In-Ga-Zn oxide (amorphous, 4:2:3 metal atomic ratio), Zn atom (bonded to 4 O; 3.61 Å from the defect) at an O vacancy (charge 0; the missing O was bonded to 2 In and 1 Ga; nearest metals Ga at 1.6 Å, In at 1.8 Å, In at 1.9 Å, In at 3.1 Å and Ga at 3.3 Å) by HSE06 on r²SCAN geometries (remark: such values missed their lab check; a learned potential made the glass) => quadrupole coupling C_Q of ⁶⁷Zn -19.4 MHz
aqueous C3H3N2⁻, singlet; ligand, in any protonation state: imidazole by ωB97M-V/SMD//B3LYP-D4 with 12 explicit outer waters => mean total intrinsic atomic orbital charge on the outer waters -0.36 e
rutile phase of TiO2, (101) film strained 50% of the way to the lattice of IrO2, space group P21/c, the ideal rutile cell's axes, single domain at 0 K and fixed strain by DFT (LDA) (remark: the same calculation in r2SCAN+rVV10 missed its lab check; undoped rutile TiO2 comes out much too soft) => permittivity between fields of ±1 MV/cm (normal to the film) 230, polarization induced by 1 MV/cm (normal to the film) 20.27 μC/cm², energy density stored at 1 MV/cm (normal to the film) 9.22 J/cm³
TiSi2 (space group Fddd), free-standing 1.98 nm thick (111) film, with a the shortest axis and c the longest, 32 atomic layers, both faces Si-terminated and cut 0.28 Å above the next Si layer by DFT (r2SCAN) (remark: this method missed its lab check on elements' work functions; partly reconstructed from the ideal cut) => work function 5.04 eV
pseudomorphic Ta/Rh(111), overlayer coverage Θ = 1 monolayer by r²SCAN+rVV10 (remark: the slab's magnetism may be an artefact) => work function 5.57 eV, shortest distance from the first layer to substrate Rh 2.73 Å, Bader charge per atom of the first layer 0.37 e, magnitude of the top layer's Hirshfeld spin moment per atom 0.00 μB, top layer's d-band centre relative to the Fermi level 0.91 eV
surface decomposition of PF2* to PF* + F* on the Si termination of NiSi2(111) by RPBE//rev-vdW-DF2 (remark: not checked against measurements) => reaction energy (each species adsorbed separately) -0.92 eV
the gas-phase oxidative addition Ir(MeCp) + H2 → IrH2(MeCp) by ωB97M-V//ωB97X-D3(BJ) (remark: this method missed its lab check on transition metals' reaction enthalpies; strong spin-orbit coupling is left out) => reaction enthalpy at 298 K -263.6 kJ/mol, Gibbs energy of reaction at 100 °C and 1 bar -212.7 kJ/mol, Gibbs energy of reaction at 200 °C and 1 bar -198.9 kJ/mol, Gibbs energy of reaction at 300 °C and 1 bar -185.0 kJ/mol, Gibbs energy of reaction at 400 °C and 1 bar -171.1 kJ/mol
Ti atom occupying an W site in amorphous W36Si14N50, arithmetic mean over sites by PBEsol on r²SCAN geometries (remark: not checked against measurements; a learned potential made the glass) => substitution energy (against bulk Ti and bulk W) -2.22 eV
amorphous InGaZnO4, In atom (with a share of the trapped electrons; neighbours O at 2.21, 2.22, 2.22 and 2.25 Å; H at 1.97 Å; nearest metal In at 2.87 Å; 1.97 Å from the defect) at an O vacancy holding one H (charge -1; as H on metal; the missing O was bonded to 2 In and 1 Zn; nearest metals In at 2.0 Å, In at 2.1 Å, Zn at 2.4 Å, Ga at 2.8 Å and Ga at 2.9 Å) by HSE06 ΔSCF on r²SCAN geometries (remark: not checked against measurements; a learned potential made the glass; metals trap two of the electrons, and in HSE06 such forms are almost never as stable as charge +1; without the cell's charged background, about 0.2 eV higher per unit of positive charge) => core-level In 3d binding-energy shift (relative to its element's mean in the defect-free film) -0.29 eV
Al, V(Al)-Zn(Al) complex, at the lowest point of the migration energy curve by RPBE (remark: a rival form or path lies close; the same calculation in PBEsol missed its lab check) => relaxation volume -5.5 Å³
TiC (space group Fm-3m), B trapped at a vacancy of Ti, B next to 4 C, host C displaced off the lattice sites, including the vacancy's formation, B taken from α-rhombohedral B, removed Ti referred to the pure element by DFT (r2SCAN) (remark: not checked against measurements) => solution energy (without zero-point energy) 5.39 eV
AlP (space group F-43m, cubic), 30-degree Shockley partial, Burgers vector 1/6⟨112⟩, line along ⟨110⟩, glide plane (111), core structure: glide set, with its core atoms paired along the line, dipole array with cores 19 Å apart by DFT (r2SCAN) (remark: not checked against measurements) => smallest bond angle (at the Al core) 87 degrees, largest bond angle (at the Al core) 127 degrees, lowest change in an atom's Voronoi volume from the bulk (at the Al core) -4.9 %, highest change in an atom's Voronoi volume from the bulk (at the Al core) 8.0 %
wurtzite ZnO (space group P63mc), interstitial F by DD-RSH-CAM (remark: a lower state may be missing; this method missed its lab check on levels) => zero phonon line (electron capture at charge 0) 1.86 eV, relaxation energy (electron capture at charge 0) 1.86 eV, mean phonon energy (electron capture at charge 0) 48 meV, lower bound on the Huang Rhys factor (electron capture at charge 0) 39.0, classical barrier to nonradiative capture (electron capture at charge 0) 0.00 eV
MoO2(NH2)Br* → MoO2Br* + NH2* on the Mo/N-terminated β-Mo2N(001) surface by rev-vdW-DF2 => Mo-N distance in the transition state (breaking bond) 2.97 Å, magnitude of the transition state's imaginary frequency (rigid slab) 203 cm-1, net Bader charge on the adsorbate in the transition state -1.54 e, zero-point correction to the forward barrier -0.04 eV
amorphous gallium-zinc oxide (2:1 Ga:Zn), Zn atom (neighbours O at 1.92, 1.95 and 2.03 Å; nearest metal Zn at 2.98 Å; 1.91 Å from the defect) at an O vacancy (charge +1; the missing O was bonded to 2 Ga and 1 Zn; nearest metals Zn at 1.9 Å, Ga at 1.9 Å, Ga at 2.5 Å, Ga at 3.1 Å and Ga at 3.2 Å) by HSE06 on r²SCAN geometries (remark: a learned potential made the glass; this form is never the stable one in HSE06) => net s spin on the atom (in its PAW sphere) 0.029 electrons, net p spin on the atom (in its PAW sphere) 0.031 electrons, net d spin on the atom (in its PAW sphere) 0.009 electrons
reaction Ir(MeCp)(cod)* → Ir(cyclo[C(CH2)CHCHCHCH])(cod)* + H* on Ir(111), cod: 1,5-cyclooctadiene by harmonic transition-state theory on optB88-vdW//rev-vdW-DF2 (remark: the same calculation in rev-vdW-DF2 missed its lab check on barriers) => log10 of the forward rate constant in s⁻¹ (200 °C) 5.8, log10 of the forward rate constant in s⁻¹ (300 °C) 7.1, log10 of the forward rate constant in s⁻¹ (400 °C) 8.0, log10 of the backward rate constant in s⁻¹ (300 °C, per site at unit coverages) -15.1, log10 of the reaction probability per collision from the gas (300 °C) 0.0
gas-phase reaction Sr(iPr-fmd)2 → Sr(iPr-fmd) + iPr-fmd, iPr-fmd: N,N'-diisopropylformamidinato by a collision-limit estimate on r²SCAN-D4//PBE0-D3(BJ) (remark: not checked against measurements) => log10 of an upper bound on the high-pressure rate constant in s⁻¹ (200 °C) -23.2, log10 of an upper bound on the high-pressure rate constant in s⁻¹ (300 °C) -15.5, log10 of an upper bound on the high-pressure rate constant in s⁻¹ (400 °C) -10.1
elementary step Al(C2H5)2* + ScCl3* → Al(C2H5)2Cl* + ScCl2* on Al/Sc-terminated Al3Sc(111) by harmonic transition-state theory on optB88-vdW//rev-vdW-DF2 (remark: the same calculation in rev-vdW-DF2 missed its lab check on barriers; a lower path, on which other bonds change too, may exist; only an estimate, as no saddle converged) => log10 of the forward rate constant in s⁻¹ (200 °C, per site at unit coverages) 1.4, log10 of the forward rate constant in s⁻¹ (300 °C, per site at unit coverages) 3.3, log10 of the forward rate constant in s⁻¹ (400 °C, per site at unit coverages) 4.6, log10 of the backward rate constant in s⁻¹ (300 °C, per site at unit coverages) 9.3
beta-Si3N4, H(i)-Ge(Si) complex, charge 0, spin 1/2, about Cs symmetry, nucleus: H with 1 N at 1.00 Å, part of the defect, 2.36 Å from the atom with the most spin by PBEsol on HSE06 geometries (remark: this charge is never the stable one) => isotropic ¹H hyperfine coupling a 0.21 MHz, axial ¹H hyperfine coupling b (A∥ = a + 2b) 1.45 MHz, net spin on the atom (in its Voronoi cell) 0.001 electrons
hydroxylated m-ZrO2(-111) with 4.5 bridging OH/nm², bis(dimethylamino)dimethylsilane adsorbed, simulation cell cross-section 1.33 nm² by transition-state theory on HSE06-D3(BJ)//r²SCAN+rVV10 (remark: not checked against measurements; includes a rearrangement of the surface) => Arrhenius activation energy of molecular desorption (250 °C) 1.61 eV, log10 of the rate constant of molecular desorption in s⁻¹ (150 °C) 1.7, log10 of the rate constant of molecular desorption in s⁻¹ (250 °C) 5.4, log10 of the rate constant of molecular desorption in s⁻¹ (350 °C) 7.9, log10 of the rate constant of molecular desorption in s⁻¹ (450 °C) 9.7
In-Ga-Zn oxide (amorphous, 5:1:6 metal atomic ratio), Ga atom (neighbours O at 1.85, 1.94, 2.05 and 2.10 Å; H at 1.59 Å; nearest metal Zn at 3.14 Å; 1.59 Å from the defect) at interstitial H (charge -1; as H on metal; nearest metals Ga at 1.6 Å, Ga at 2.4 Å, Zn at 2.4 Å, Zn at 2.9 Å and In at 3.2 Å) by r²SCAN ΔSCF (remark: not checked against measurements; a learned potential made the glass; usually not the lowest form at this charge; without the cell's charged background, about 0.2 eV higher per unit of positive charge) => core-level Ga 2p binding-energy shift (relative to its element's mean in the defect-free film) -0.35 eV
heavily doped Ge (Fd-3m) with Te substituting for 1.85% of the host atoms (8.1×10²⁰ cm⁻³), non-SOC calculation, ordered array of neutral impurities, host at its undoped r2SCAN lattice constants, conduction band edge defined at L by HSE06 on r²SCAN geometries (remark: this method missed its lab check; the sampled k-points may miss some valleys) => rise of the absorption edge (undoped host with as many electrons in jellium) 0.563 eV, optical effective mass (undoped host with as many electrons in jellium) 0.210 m_e, unscreened plasma energy (undoped host with as many electrons in jellium) 3.27 eV
HCOOH over fluorinated m-HfO2(001) (7.6 F_br per nm²), adsorbed without dissociation, 0.95/nm² by RPBE-D3//r²SCAN+rVV10 (remark: not checked against measurements; one of several forms of this termination; the surface is metastable, as it has a lower form) => adsorption energy (negative if bound) -1.11 eV
layered hexagonal (held flat) GaN with Mg on 16.7% of the cation sites and Si on 16.7% of the cation sites, stress-free, one quasi-random Ga32Mg8Si8N48 cell by r²SCAN+rVV10 => effective coordination number of N 3.6, mean bond length of N 1.925 Å
a-SiO2 with an OH site density of 4.1 sites/nm², Si2Cl6 adsorbed on a full inhibitor layer of (dimethylamino)trimethylsilane (bound by SiMe3(NMe2) + H* → SiC3H9* + C2H7N; 2.8 per nm²), less one molecule per cell,, simulation cell cross-section 1.45 nm² by transition-state theory on optB88-vdW//r²SCAN+rVV10 (remark: not checked against measurements; one patch of a glass that a learned potential made; the slab has a lower form; with estimated vibrations) => log10 of the rate constant of molecular desorption in s⁻¹ (250 °C) 10.5, log10 of the rate constant of molecular desorption in s⁻¹ (400 °C) 11.9, log10 of the rate constant of molecular desorption in s⁻¹ (550 °C) 12.8
the gas-phase reaction AlCl → Al + Cl by a collision-limit estimate on ωB97M(2)//PBE0-D3(BJ) with Lindemann falloff (remark: not checked against measurements) => log10 of an upper bound on the rate constant in s⁻¹ (300 °C, in 100 Pa of N2) -39.1
monoclinic ZrO2 (P21/c) with uncompensated O vacancies on 1.56% of O sites, epitaxially constrained to the polar phase's +2% biaxially strained (111) plane, in its own most stable orientation, Zr32O63 cell by DFT (LDA) (remark: not checked against measurements) => shortest edge of the pseudocubic cell 4.919 Å, middle edge of the pseudocubic cell 5.060 Å, longest edge of the pseudocubic cell 5.301 Å
clean tungsten (110) surface, HfI4 adsorbed on a full inhibitor layer of acetic acid (bound by AcOH → C2H3O2* + ½ H2; 7.4 per nm²), simulation cell cross-section 1.48 nm² by rev-vdW-DF2//r²SCAN+rVV10 (remark: not checked against measurements) => molecular adsorption energy (negative if bound) -0.44 eV
CoSi2 (space group Fm-3m), dissolved Au, rich limits set by the pure elements or spontaneous vacancies, ignoring other compounds by PBEsol on r²SCAN geometries (remark: not checked against measurements; a lower, disordered structure isn't counted; this route is in doubt) => equilibrium activation energy of diffusion as an interstitial, from its most stable site (Co-rich) 3.11 eV, equilibrium activation energy of diffusion as an interstitial, from its most stable site (Si-rich) 4.16 eV
the reaction Hf(N(CH3)2)(NH2)* → Hf(N(CH3)2)* + NH2* on Hf/N-terminated HfN(100) by harmonic transition-state theory on RPBE//rev-vdW-DF2 (remark: the program warned about an electronic state) => log10 of the forward rate constant in s⁻¹ (200 °C) -2.2, log10 of the forward rate constant in s⁻¹ (300 °C) 0.4, log10 of the forward rate constant in s⁻¹ (400 °C) 2.2, log10 of the backward rate constant in s⁻¹ (300 °C, per site at unit coverages) 12.6
elementary step BHOC(CF3)(CHC(CF3)(O))* → BOC(CF3)(CHC(CF3)(O))* + H* over the Rh(111) slab by optB88-vdW//rev-vdW-DF2 (remark: not checked against measurements) => reaction energy (each species adsorbed separately) -0.07 eV
NbPd2 (space group Immm, orthorhombic), a is the shortest and c the longest lattice vector by RPBE + Boltzmann transport with electron-phonon scattering (remark: the same calculation in r2SCAN missed its lab check) => phonon-limited resistivity at 295 K (along a) 11.2 μΩ cm, phonon-limited resistivity at 295 K (along b) 11.8 μΩ cm, phonon-limited resistivity at 295 K (along c) 22.7 μΩ cm, phonon-limited resistivity at 295 K (from the conductivity's mean over directions) 13.8 μΩ cm, electron mean free path at 295 K, as ρλ over the phonon-limited resistivity 6.59 nm